First-principles data

We ran DFT-r2SCAN on the Si recoil in Si (Fd-3m, No. 227) (struck atom bonded to 4 Si, 20.6 eV transferred, single event, 144 atoms per cell, 0 K, initial momentum along [1 0.28 0.54], 26° off the direction to a bonded atom, Si lying 2.1 Å downrange at a lateral offset of 1.0 Å) (remark: not checked against measurements) and found that its highest potential energy of any trajectory frame, referenced to the ideal crystal is 17.77 eV.

We ran DFT-r2SCAN on a recoiling O atom in Al2O3 (corundum structure, bonded to 4 Al, 190-atom cell at 0 K, kicked along [0.96 -1 0.04 0.74], 29° from pointing at a bonded neighbour, on a line that passes 0.8 Å from the O atom 2.6 Å ahead, one trajectory after a recoil of 46.9 eV) (remark: not checked against measurements) and found that its highest potential energy of any trajectory frame, referenced to the ideal crystal is 34.05 eV.

When the Si recoil in ordered Si0.5Ge0.5 (F-43m, No. 216) (PKA bonded to 4 Ge, 144-atom supercell, T = 0 K, recoil about 3° off [-1-1-1] and 68° from the direction to a bonded neighbor, impact parameter 2.1 Å with the Ge atom 4.1 Å ahead, single trajectory at a PKA energy of 9.95 eV) is calculated with r2SCAN molecular dynamics, the potential energy increase ΔU with respect to the ideal lattice after 38.26 fs is 6.42 eV, the potential energy increase ΔU with respect to the ideal lattice after 55.08 fs is 8.12 eV, the potential energy increase ΔU with respect to the ideal lattice after 82.45 fs is 8.59 eV, the potential energy increase ΔU with respect to the ideal lattice after 127.17 fs is 8.50 eV, the potential energy increase ΔU with respect to the ideal lattice after 186.79 fs is 8.05 eV and the potential energy increase ΔU with respect to the ideal lattice after 276.22 fs is 8.55 eV.

We ran RPBE on r2SCAN geometries on a recoiling As atom in GaAs (F-43m) (bonded to 4 Ga, 144-atom cell at 0 K, kicked along [-0.08 -1 -0.75], 33° from pointing at a bonded neighbour, on a line that passes 0.6 Å from the As atom 4.0 Å ahead, one trajectory after a recoil of 24.8 eV) (remark: not checked against measurements) and found that its highest potential energy of any trajectory frame, referenced to the ideal crystal is 17.40 eV.

We ran PBEsol on r2SCAN geometries on the S recoil in WS2 (2H polytype, bonded to 3 W, 150-atom cell at 0 K, at r2SCAN+rVV10's lattice, kicked about 3° off the line of one of its bonds, towards that neighbour, 3° from pointing at a bonded neighbour, 47° from the c axis, on a line that passes 0.1 Å from the W atom 2.4 Å ahead, one trajectory after a recoil of 17.2 eV) (remark: not checked against measurements) and found that its highest potential energy of any trajectory frame, referenced to the ideal crystal is 14.76 eV.

We ran RPBE on r2SCAN geometries on the Hf recoil in HfO2 (monoclinic baddeleyite structure, axes a < b < c, β = 99°, bonded to 7 O, 192-atom cell at 0 K, kicked along [1 0.27 -0.19], 39° from pointing at a bonded neighbour, on a line that passes 0.9 Å from the O atom 4.3 Å ahead, one trajectory after a recoil of 11.9 eV) (remark: not checked against measurements; may be off, as a trajectory didn't conserve energy well) and found that its highest potential energy of any trajectory frame, referenced to the ideal crystal is 9.26 eV.

We ran DFT-r2SCAN on the Mg recoil in MgO (Fm-3m, No. 225) (PKA bonded to 6 O, 184-atom supercell, T = 0 K, recoil about 3° off [111] and 52° from the direction to a bonded neighbor, impact parameter 0.2 Å with the O atom 3.6 Å ahead, single trajectory at a PKA energy of 67.5 eV) (remark: not checked against measurements) and found that its highest potential energy of any trajectory frame, referenced to the ideal crystal is 45.91 eV.

We ran PBEsol on r2SCAN geometries on the N recoil in Si3N4 (beta-Si3N4, struck atom on no threefold rotation axis, 3 bonds to Si, box of 182 atoms at 0 K, initial kinetic energy 29.7 eV directed along [-0.5 1 -0.5 -0.02], 62° from the vector to a bonded atom, N atom 4.8 Å ahead and 0.0 Å off the recoil line, single simulation) (remark: not checked against measurements) and found that its highest potential energy of any trajectory frame, referenced to the ideal crystal is 23.24 eV.

We ran r2SCAN molecular dynamics on the Ge recoil in Ge (Fd-3m, No. 227) (struck atom bonded to 4 Ge, 20.6 eV transferred, single event, 144 atoms per cell, 0 K, initial momentum along [-1 0.19 0], 47° off the direction to a bonded atom, Ge lying 4.5 Å downrange at a lateral offset of 1.5 Å) and found that its potential energy increase ΔU with respect to the ideal lattice after 663.52 fs is 11.04 eV.

We ran r2SCAN molecular dynamics on the N recoil in AlN (P63mc, No. 186) (wurtzite, PKA bonded to 4 Al, 192-atom supercell at 0 K, recoil direction [-0.37 1 -0.63 0.32], 20° from the direction to a bonded neighbor, impact parameter 0.7 Å with the Al atom 1.8 Å ahead, single trajectory at a PKA energy of 39.1 eV) and found that its potential energy increase ΔU with respect to the ideal lattice after 26.28 fs is 20.33 eV, its potential energy increase ΔU with respect to the ideal lattice after 38.49 fs is 26.14 eV, its potential energy increase ΔU with respect to the ideal lattice after 58.23 fs is 29.71 eV, its potential energy increase ΔU with respect to the ideal lattice after 88.74 fs is 24.72 eV, its potential energy increase ΔU with respect to the ideal lattice after 129.55 fs is 22.81 eV and its potential energy increase ΔU with respect to the ideal lattice after 196.36 fs is 18.74 eV.

We ran RPBE on r2SCAN geometries on a recoiling Si atom in SiC (P63mc) (4H polytype, on one of the polytype's inequivalent sites, bonded to 4 C, 192-atom cell at 0 K, kicked along [-0.2 -0.8 1 0.35], 54° from pointing at a bonded neighbour, on a line that passes 0.7 Å from the Si atom 4.3 Å ahead, one trajectory after a recoil of 67.5 eV) (remark: not checked against measurements) and found that its highest potential energy of any trajectory frame, referenced to the ideal crystal is 51.56 eV.

When a recoiling C atom in C (Fd-3m) (bonded to 4 C, 184-atom cell at 0 K, kicked along [0.69 1 -0.38], 54° from pointing at a bonded neighbour, on a line that passes 0.8 Å from the C atom 4.3 Å ahead, one trajectory after a recoil of 46.9 eV) is calculated with HSE06 on r2SCAN geometries (remark: not checked against measurements), the highest potential energy of any trajectory frame, referenced to the ideal crystal is 38.56 eV.

We ran r2SCAN molecular dynamics on a recoiling Si atom in SiO2 (α-quartz structure, bonded to 4 O, 180-atom cell at 0 K, kicked about 3° off the line of one of its bonds, away from that neighbour, 66° from pointing at a bonded neighbour, 68° from the c axis, on a line that passes 1.4 Å from the Si atom 4.7 Å ahead, one trajectory after a recoil of 39.1 eV) and found that its potential energy increase ΔU with respect to the ideal lattice after 414.77 fs is 19.02 eV.